Calculated properties

[RPBE//rev-vdW-DF2] N2H4* on NH-precovered Mo(110), 7.1 NH nm⁻², A = 1.12 nm² (remark: the same calculation in rev-vdW-DF2 missed its lab check on clean surfaces; the layer has a lower arrangement that the search missed; the search may have missed a lower arrangement of the layer): binding energy to the surface (negative if bound) = -0.16 eV, change in adsorbate binding energy from the clean surface (positive = weakened, negative = strengthened) = 0.75 eV
[transition-state theory on r²SCAN+rVV10] amorphous Ta2O5 with 4.7 OH per nm², reaction O-H* + Si(nPr)(OMe)3 → O-Si(nPr)(OMe)2* + MeOH (Si(nPr)(OMe)3 = trimethoxy(propyl)silane), 1.27 nm² cell, gas at 10 Pa (remark: this method missed its lab check on sticking probabilities; one patch of a glass that a learned potential made; other bonds change too; the saddle may be that of another motion; the slab has a lower form): log10(k_−1/s⁻¹) for the reverse step at 250 °C = -2.7
[PBEsol ΔSCF on r²SCAN+rVV10 geometries] Ru(0001) (clean surface), surface Ru atom (bonded to 9 Ru, and to Hf and Br of the adsorbate; level with the adsorbate-free surface's top heavy atom; one of 4 alike) beside intact adsorbed HfBr4, 0.99 nm⁻² coverage (remark: its lab check passed, but had no case like this): Ru 3d5/2 BE (vs. EF, one-point calibration to experiment) = 279.69 eV, Ru 3d5/2 BE shift from the substrate signal = -0.30 eV
[PBEsol] diffusion of the interstitial Cu along the Σ13 (510)[001] symmetric tilt grain boundary in rock-salt TiN (remark: not checked against measurements): ΔE_seg (reference: same defect in bulk TiN, negative = segregation favored) = -7.40 eV
[scalar-relativistic r²SCAN] F–Se pair (neutral atoms, isolated), lowest-energy spin-unrestricted solution found: number of excess majority-spin electrons at a distance of 1 Å = 1, number of excess majority-spin electrons at a distance of 1.1 Å = 1, number of excess majority-spin electrons at a distance of 1.2 Å = 1, number of excess majority-spin electrons at a distance of 1.3 Å = 1, number of excess majority-spin electrons at a distance of 1.4 Å = 1, number of excess majority-spin electrons at a distance of 1.5 Å = 1
[r²SCAN+rVV10] BN (P63/mmc), layered hexagonal structure, in tension along [0001], other stresses relaxed: elastic strain energy per atom under a tensile strain of 15% = 12.8 meV per atom, elastic strain energy per atom under a tensile strain of 17.5% = 15.8 meV per atom, elastic strain energy per atom under a tensile strain of 20% = 18.8 meV per atom
[r²SCAN-D4/SMD//B3LYP-D4] aqueous reaction Si(OH)2(CH3)(OSi(OH)3) + H3PO4 → Si(OH)2(CH3)(OP(O)(OH)2) + Si(OH)4, non-ionized species at 1 mol·L⁻¹ in pure water, solvent not modeled explicitly (remark: checked against only a few measurements): change in Gibbs energy on reaction at 25 °C = 5.0 kJ/mol
[r²SCAN with semicore states] amorphous indium zinc oxide with an atomic In:Zn ratio of 1:1, O atom (bonded to 1 In and 3 Zn at 1.90 to 2.09 Å), pristine structure from quench run 2 (remark: such values missed their lab check; a learned potential made the glass): NQCC C_Q for ¹⁷O = -2.15 MHz
[scalar-relativistic r²SCAN] S–Se pair (neutral atoms, isolated), lowest-energy electronic solution found, vs. two non-interacting atoms (remark: not checked against measurements): potential energy of interaction with the atoms 1.1 Å apart = 61.90 eV, potential energy of interaction with the atoms 1.2 Å apart = 38.57 eV, potential energy of interaction with the atoms 1.3 Å apart = 22.68 eV, potential energy of interaction with the atoms 1.4 Å apart = 12.12 eV, potential energy of interaction with the atoms 1.5 Å apart = 5.268 eV, potential energy of interaction with the atoms 1.6 Å apart = 0.936 eV
[r²SCAN-D4//PBE0-D3(BJ)] gas-phase reaction SiMe3(hmds) → SiMe3 + hmds, hmds: bis(trimethylsilyl)amido (remark: not checked against measurements): ΔH_diss(298 K) of the bond = 417.7 kJ/mol
[r2SCAN] amorphous In-Ga-Zn oxide (In:Ga:Zn = 4:2:3), O atom (bonded to 1 In, 1 Ga and 2 Zn; 2.86 Å from the defect) at an O vacancy holding two H (charge 0; as two H on metals; the missing O was bonded to 3 In; nearest metals In at 2.0 Å, In at 2.2 Å, In at 2.3 Å, Ga at 3.0 Å and Zn at 3.1 Å) (remark: such values missed their lab check; a learned potential made the glass): NQCC C_Q for ¹⁷O = 2.38 MHz, asymmetry parameter of the nuclear quadrupole interaction = 0.13
[rev-vdW-DF2//r²SCAN+rVV10] surface-fluorinated monoclinic HfO2(-111) (F coverage: 18.3 atoms/nm²), ligand transfer F* + AlCl(CH3)2 → CH3* + AlFCl(CH3), which hands CH3 to a top Hf atom (originally bonded to 5 F and 3 O; already with 1 CH3 in place of as many F), cell area 1.31 nm² (remark: r2SCAN+rVV10 missed its lab check on barriers; a higher saddle may lie on the way; a lower path may exist; a surface atom is also pulled from its site; the barrier may be largely the molecule's release from another site; the product has a lower form; the starting surface has a lower form; the surface is metastable, as it has a lower form; this method's largest rise lies between other states): overall activation energy with desorption included, taken as the largest climb from any state to a later one = 2.09 eV
[r2SCAN] a-InGaZnO4, O atom (bonded to 2 Ga and 1 Zn; 3.53 Å from the defect) at an O vacancy (charge 0; the missing O was bonded to 1 In and 3 Ga; nearest metals Ga at 1.8 Å, Ga at 2.3 Å, Ga at 2.3 Å, In at 2.4 Å and Ga at 3.6 Å) (remark: not checked against measurements; a learned potential made the glass; it may ionize in a larger cell; with the core hole its sign may differ): initial-state oxygen 1s core-electron binding energy minus its mean value in the film without defects = -0.19 eV, O 1s binding energy shift in the initial-state approximation, relative to the same atom without the defect = -0.21 eV
[ωB97M-V/SMD//B3LYP-D4] second transition state for cleavage of the Si–O bond in the SiO2 cluster model Si(OH)3-OSiH3 by H2F3⁻ in water, 3 further explicit waters, etchant at 1 mol/L, associative path; at this point: H transfer: Wiberg bond index of the Si–O bond to the leaving group = 0.68, IAO-derived charge of the silicon center = 1.92 e, IAO atomic charge on the departing O atom = -1.03 e
[r²SCAN+rVV10//rev-vdW-DF2] the reaction Rh(chd)* + O* → Rh* + cyclo[CH(O)CHCH2CH2CHCH]* on Rh(211), chd: 1,3-cyclohexadiene (remark: this method puts whole depositions too far uphill; the slab's lower magnetic state isn't used): ΔrE for separately adsorbed species = 1.36 eV
[HSE06] O interstitial in amorphous In-Zn-O (In:Zn = 2:1), site relaxing to a peroxide at q = 0, d(O–In) = 2.20, 2.26 Å on the first O and 2.18, 2.26, 2.31 Å on the second (remark: a learned potential made the glass; not checked against measurements, and a related check on crystals missed; a single hole may be bound too weakly; one site in one model): Ec − ε(0/1-) = 0.12 eV, Ec − ε(1-/2-) = 0.51 eV, ε(0/1-) − Ev = 1.69 eV, ε(1-/2-) − Ev = 1.30 eV
[PBE0-D3(BJ)/SMD//B3LYP-D4] the aqueous cleavage of the P-O bond of PO(OH)2-OSi(OH)3 (a cluster model of phosphosilicate glass) by water (helped by H3PO4), 3 further explicit waters, etchant at 1 mol/L, associative path (remark: this method missed its lab check): Gibbs energy of activation at 25 °C taken as the largest increase from the reactants or any preceding minimum = 108.5 kJ/mol, log10 of the Eyring rate constant per bond (s⁻¹) at 25 °C and 1 M etchant = -6.2
[rev-vdW-DF2] Al(CH3CH(CH2)CH3)(CH3O)* → Al(CH3CH(CH2)CH3)* + CH3O* on the Al-terminated Al3Ta(110) surface (remark: this method missed its lab check): forward barrier Ea,fwd, referenced to the adsorbed reactant = 0.80 eV
[HSE06 ΔSCF on r²SCAN+rVV10 geometries] Si(100)-p(2×2) (clean, buckled dimers), surface Si atom (bonded to 3 Si, and to N of the adsorbate; 0.5 Å below the adsorbate-free surface's top heavy atom) beside intact adsorbed N2H4, 0.85 nm⁻² coverage (remark: at best metastable, as a reacted form is lower): Si 2p3/2 core-level binding energy (CLBE, from the surface's pre-adsorption vacuum level, aligned to one measured peak) = 105.02 eV, Si 2p3/2 BE shift from the substrate signal = 0.73 eV
[BEEF-vdW on rescaled rev-vdW-DF2 geometries] Sb in place of one Co atom in the top plane of the ferromagnetic Co(0001) surface (remark: the same calculation in rev-vdW-DF2 missed its lab check on pure metals): substitution energy ΔE_sub (Sb source: SbH3 gas minus 3/2 H2, Co sink: bulk ferromagnetic Co) = -2.63 eV, segregation energy relative to the equivalent site 4.0 Å below the surface (negative if this site is favored) = -2.07 eV
[PBEsol] zirconium at the coincidence interface joining Cu(111) to bcc Ta(110), one solute per 0.78 nm² of interface, lattice-matched at 14:10 surface cells with a 10.2° twist, mismatch strain of 3.1% and -2.7% taken up by Ta (remark: the same calculation in r2SCAN missed its lab check; an idealized interface, with no sites tried inside the Ta; the conductor would break within itself first): Rice-Wang embrittlement energy per solute atom, signed negative for embrittlers and positive for cohesion enhancers, solute ending up on the Ta fracture surface = 0.77 eV
[HISS] Si_C near the 4H-SiC(11-20)/SiO2 interface, 4H-SiC region, 6.8 Å from interface no. 2, 4 Si in the site's first coordination shell (remark: one site in one model; the same calculation in HSE06 missed its lab check): Fermi level above the 4H-SiC VBM at which charge states +1 and 0 have equal formation energy = 0.42 eV
[r2SCAN] m-ZrO2, Ge-N pair (Ge(Zr)–N(O)), net charge -1, at the O lattice position having 4 Zr atoms 2.15 to 2.27 Å away: Bader charge on a single Zr atom at 3.5 Å from the defect centre = 2.66 e, Bader charge on a single O atom at 3.7 Å from the defect centre = -1.37 e, Bader charge on a single Zr atom at 3.9 Å from the defect centre = 2.67 e, Bader charge on a single Zr atom at 4.1 Å from the defect centre = 2.66 e
[r²SCAN+rVV10] freestanding (0001)-oriented film of wurtzite GaN (P63mc, 3 cation layers thick), 2×2 surface unit cell, area 35 Å², 3 F⁻ added to the positively charged face and an equal number of H⁺ to the negatively charged face (remark: not checked against measurements): surface stress fxx (x along the 6.37 Å cell edge, tensile > 0) = 1.14 N/m, surface stress component perpendicular to the 6.37 Å axis (positive in tension) = 1.16 N/m, magnitude of the surface shear stress along the 6.37 Å cell edge = 0.01 N/m
[r²SCAN+rVV10] otherwise H-covered 4H-SiC(0001), reaction C3H8(g) → CH(CH3)2* + H* (dissociative adsorption) at two neighbouring top atoms (bare Si and bare Si), 0.98 nm² cell: d(C-Si) of the new bond, product = 1.94 Å, d(H-Si) of the new bond, product = 1.49 Å
[ωB97M-V//ωB97X-D3(BJ)] gaseous SiCl(OMe)3, name: chlorotrimethoxysilane (remark: the ion is at best metastable): root-mean-square radius of the excess electron's orbital at the optimized anion geometry = 1.9 Å
[PBEsol] 5-atom Cu cluster on bare Si0.5Ge0.5(100), with buckled dimers (p(2×2)), lowest-energy structure found, unreacted with the surface (remark: the same calculation in r2SCAN+rVV10 missed its lab check; an atom lies within the surface; rests on an intact structure that is metastable against reacting with the surface): island binding energy per atom with respect to well-separated adatoms (> 0 if bound) = 0.56 eV, energy to remove one atom from the cluster as an isolated adatom = 0.69 eV, formation energy per atom relative to the bulk metal = 0.60 eV, average binding energy per atom of the supported cluster, free-atom reference (positive = bound) = 3.48 eV, E_frag (3 + 2 atoms, fragments adsorbed) = 0.69 eV
[HSE06 ΔSCF on r²SCAN geometries] a-In2O3, O atom (neighbours In at 2.15 Å (which has 5 O), In at 2.17 Å (5 O), In at 2.25 Å (5 O), In at 2.37 Å (6 O); 3.68 Å from the defect) at an O vacancy holding one H (charge -1; as H on metal; the missing O was bonded to 3 In; nearest metals In at 2.1 Å, In at 2.4 Å, In at 2.5 Å, In at 3.2 Å and In at 3.6 Å) (remark: not checked against measurements; a learned potential made the glass; it may ionize in a larger cell; metals trap two of the electrons, and in HSE06 such forms are almost never as stable as charge +1; includes a lasting rearrangement of the glass; without the cell's charged background, about 0.2 eV higher per unit of positive charge): ΔEB(O 1s) with respect to the pristine-film O average = -0.43 eV
[B2GP-PLYP-D3(BJ)//ωB97X-D3(BJ)] the gas-phase dissociative electron attachment e⁻ + SiHCl2Br → SiHCl2 + Br⁻ (remark: not checked against measurements): thermodynamic threshold (T = 0 K) = 0.69 eV
[r²SCAN ΔSCF on r²SCAN+rVV10 geometries] clean (110) surface of NiAl, Si atom (in H7NSi3; bonded to 3 H and N) of reacted trisilylamine (split into H7NSi3 (on Al and Ni) and 2 × H (on Ni)), 1.08 nm⁻² coverage (remark: its lab check passed, but had no case like this; other products may be lower): Si 2p3/2 BE (vs. EF, one-point calibration to experiment) = 101.03 eV
[r²SCAN+rVV10//rev-vdW-DF2] CN adlayer on the Si-terminated WSi2(112) surface (tetragonal phase), A = 1.24 nm² (remark: not checked against measurements; the surface itself rearranges; at best metastable in rev-vdW-DF2; may be far too high, as forms that rebuild the surface were set aside): adlayer formation energy per adsorbate at 14.5 nm⁻², from CH4(g), NH3(g) and H2(g) = 3.27 eV
[HSE06 on r²SCAN geometries] amorphous Ga2O3, O atom (bonded to 3 Ga at 1.81 to 1.94 Å) (the lower in coupling of 2 such), defect-free, quenched sample 1 (remark: such values missed their lab check; a learned potential made the glass): NQCC C_Q for ¹⁷O = 4.68 MHz